{"compound": "NbCoRhPd", "space_group": "Pmmm", "method": "r2SCAN", "⟨V_Bader⟩(Nb) [Å^3]": 12.5, "⟨V_Bader⟩(Co) [Å^3]": 11.8, "⟨V_Bader⟩(Rh) [Å^3]": 16.1, "⟨V_Bader⟩(Pd) [Å^3]": 15.9}
{"compound": "NaBa3IrO6", "space_group": "R-3c", "method": "r2SCAN", "mean Bader charge on sodium atoms [e]": 0.86, "mean Bader charge on barium atoms [e]": 1.55, "mean Bader charge on iridium atoms [e]": 1.92, "mean Bader charge on oxygen atoms [e]": -1.24}
{"compound": "EuSe3Zr", "space_group": "Pnma, #62", "method": "r2SCAN", "absorptive part ε_2 of the interband dielectric function averaged from 800 to 2500 nm": 3.3}
{"compound": "AlAs2LiO7", "space_group": "C2, #5", "method": "GW (G0W0 from r2SCAN)", "computed band gap [eV]": 7.0}
{"compound": "CeLiSe4U2", "space_group": "P2/m, #10", "method": "r2SCAN", "unsigned on-site spin magnetic moment (Ce, w/ SOC) [Bohr magnetons]": 0.98, "total spin moment M_spin with spin–orbit coupling (SOC) [μB per formula unit]": 4.82}
{"compound": "In5PdZr", "space_group": "P4/mmm, #123", "method": "r2SCAN", "ε″ (interband, 0.5 eV)": 71, "ε″ (interband, 0.75 eV)": 35, "ε″ (interband, 1 eV)": 24, "ε″ (interband, 1.25 eV)": 23, "ε″ (interband, 1.5 eV)": 27, "ε″ (interband, 2 eV)": 23}
{"compound": "NdOs4P12", "space_group": "Im-3, #204", "method": "r2SCAN", "modulus of rigidity (G) [GPa]": 120, "elastic modulus (E) [GPa]": 297, "lateral contraction ratio ν": 0.24, "density ρ [g/cc]": 7.98, "B [GPa]": 188, "elastic anisotropy (universal index)": 0.00}
{"compound": "C14H19NO4S", "space_group": "P2_1, #4", "method": "r2SCAN+rVV10", "n(N 2p) per atom summed over filled states": 3.7, "normalized first moment of the occupied N 2p projected density of states about the VBM [eV]": -5.50, "n(S 3p) per atom summed over filled states": 4.0, "normalized first moment of the occupied S 3p projected density of states about the VBM [eV]": -1.90}
{"compound": "AsBa2CuP", "space_group": "Cmc2_1, #36", "method": "r2SCAN+rVV10", "Re(ε) at 633 nm": 5.4, "Im(ε) at 633 nm": 7.2}
{"compound": "Ca2Pt6BP", "space_group": "Pmmn", "method": "r2SCAN", "plasma energy [eV]": 2.80, "v_F,rms [×10⁵ m/s]": 3.91, "product of electrical resistivity ρ and carrier mean free path λ [×10⁻¹⁶ Ω m²]": 27.3, "minimum unscreened plasma frequency [eV]": 2.54, "largest principal value of ω_p [eV]": 2.99, "resistivity scaling figure of merit ρλ for the best axis [×10⁻¹⁶ Ω m²]": 21.8}
{"compound": "CaMo6S8", "space_group": "R-3", "method": "r2SCAN", "absorptive part ε_2 of the interband dielectric function averaged from 800 to 2500 nm": 4.5}
{"compound": "Cl6Ti2Tl", "space_group": "C2/m, #12", "method": "r2SCAN+U+rVV10", "mean Bader charge on thallium atoms [e]": 0.80, "mean Bader charge on titanium atoms [e]": 1.76, "mean Bader charge on chlorine atoms [e]": -0.72}
{"compound": "NiSiTa4", "space_group": "P4/mcc, #124", "method": "r2SCAN", "DOS(E_F) (with SOC) [per eV per atom]": 0.62, "cohesive energy per atom with spin-orbit coupling (SOC) [eV per atom]": 7.00}
{"compound": "CuAl", "space_group": "Cmcm", "method": "r2SCAN", "electric field gradient V_zz at Cu [×10²¹ V/m²]": 3.09, "quadrupole asymmetry parameter for copper": 0.39, "magnitude of the Cu quadrupole coupling constant [MHz]": 16.4, "highest NQR transition frequency for Cu [MHz]": 8.43, "electric field gradient V_zz at Al [×10²¹ V/m²]": -0.57, "quadrupole asymmetry parameter for aluminum": 0.79}
{"compound": "KMgVO4", "space_group": "R-3", "method": "r2SCAN", "electron effective mass m_n* (density of states) [m₀]": 23, "effective density of states in the conduction band at 300 K [per cm³]": 2.7e+21, "energy separation between the two lowest conduction bands [eV]": 0.01, "hole effective mass m_h* [m₀]": 11, "hole density-of-states effective mass [m₀]": 23, "300 K effective density of valence-band states N_V [per cm³]": 2.7e+21}
{"compound": "Cu5Pt2Rh", "space_group": "I4/mmm, #139", "method": "r2SCAN", "Rh 4d PDOS at E_F (states/eV/Rh atom)": 2.23, "Pt 5d PDOS at E_F (states/eV/Pt atom)": 0.82, "Cu 3d PDOS at E_F (states/eV/Cu atom)": 0.33}
{"compound": "AlCo2Pr2", "space_group": "Immm, #71", "method": "r2SCAN", "remark": "4f moments left out", "d(log moment)/d(log volume)": 1.49, "B [GPa]": 69.3}
{"compound": "Ir9TiV2", "space_group": "P4/mmm, #123", "method": "r2SCAN", "Re(ε) at 633 nm": 3.5, "Im(ε) at 633 nm": 49}
{"compound": "Al4Ba3Cu4", "space_group": "I-43m, #217", "method": "r2SCAN", "electric field gradient V_zz at Ba [×10²¹ V/m²]": -16.0, "quadrupole asymmetry parameter for barium": 0.00, "magnitude of the Ba quadrupole coupling constant [MHz]": 91.5, "highest NQR transition frequency for Ba [MHz]": 45.7, "electric field gradient V_zz at Cu [×10²¹ V/m²]": -2.66, "quadrupole asymmetry parameter for copper": 0.00}
{"compound": "BrF6K", "space_group": "R-3m, #166", "method": "r2SCAN", "n(K 3p) per atom summed over filled states": 6.0, "normalized first moment of the occupied K 3p projected density of states about the VBM [eV]": -10.22, "n(Br 4p) per atom summed over filled states": 2.2, "normalized first moment of the occupied Br 4p projected density of states about the VBM [eV]": -7.18, "n(F 2p) per atom summed over filled states": 5.4, "normalized first moment of the occupied F 2p projected density of states about the VBM [eV]": -2.76}
{"compound": "Fr2Li2P2S6", "space_group": "C2/m, #12", "method": "r2SCAN+rVV10", "⟨V_Bader⟩(Fr) [Å^3]": 43.5, "⟨V_Bader⟩(Li) [Å^3]": 3.9, "⟨V_Bader⟩(P) [Å^3]": 11.2, "⟨V_Bader⟩(S) [Å^3]": 35.7}
{"compound": "Ca2NbWN5", "space_group": "Cmc21", "method": "r2SCAN", "ΔH_f [eV per atom]": -1.1}
{"compound": "CrInO3", "space_group": "R-3, #148", "method": "r2SCAN+U", "magnetization M [μB/atom]": 0.6}
{"compound": "Ga3ZrCl7", "space_group": "Cm", "method": "r2SCAN+rVV10", "valence-band separation E_v1 − E_v2 [eV]": 0.34}
{"compound": "Au2RbSb2Sc", "space_group": "P-3m1, #164", "method": "HSE06", "computed band gap [eV]": 0.0}
{"compound": "C20H20I3N4O2Re", "space_group": "P-1, #2", "method": "r2SCAN+rVV10", "n(N 2p) per atom summed over filled states": 3.5, "normalized first moment of the occupied N 2p projected density of states about the VBM [eV]": -6.11, "n(H 1s) per atom summed over filled states": 0.7, "normalized first moment of the occupied H 1s projected density of states about the VBM [eV]": -6.76, "n(Re 5d) per atom summed over filled states": 4.6, "normalized first moment of the occupied Re 5d projected density of states about the VBM [eV]": -3.58}
{"compound": "GeIrS3", "space_group": "P21/m", "method": "r2SCAN+rVV10", "remark": "metallic, and in good metals electrons carry most of the heat", "bulk/shear modulus ratio": 1.80, "v_l [km/s]": 3.71, "transverse sound velocity [km/s]": 2.10, "Debye velocity [km/s]": 2.33, "θ_D [K]": 262, "amorphous limit of the lattice thermal conductivity [W/(m·K)]": 0.62}
{"compound": "Ho5O12Tc2", "space_group": "C2/m, #12", "method": "r2SCAN shifted to the HSE06 gap", "remark": "4f levels left out", "computed absorption onset relative to the band gap [eV]": 0.11, "direct optical absorption onset E_onset at 10 μm⁻¹ [eV]": 1.32, "direct-transition absorption coefficient α(589 nm) [per μm]": 0.00, "theoretical maximum power conversion efficiency of a 0.5 μm thick solar cell from direct absorption [%]": 17.0}
{"compound": "Ag2SSnTe2", "space_group": "Cmc2_1, #36", "method": "r2SCAN + SOC", "valence-band spin-splitting energy [meV]": 21, "conduction-band spin splitting [meV]": 65, "spin-splitting parameter α of the conduction band [eV Å]": 2.0}
{"compound": "Sn2Bi2Po5", "space_group": "P-3m1", "method": "r2SCAN+rVV10", "density of electronic states at ε_F [per eV per atom]": 0.002}
{"compound": "GeMnNd", "space_group": "P4/nmm, #129", "method": "r2SCAN", "largest local spin moment inside an atomic sphere, neglecting 4f moments [Bohr magnetons]": 3.90}
{"compound": "Ba2Bi2SeSr2", "space_group": "I4/mmm, #139", "method": "r2SCAN+rVV10", "ΔH_f [eV per atom]": -1.4}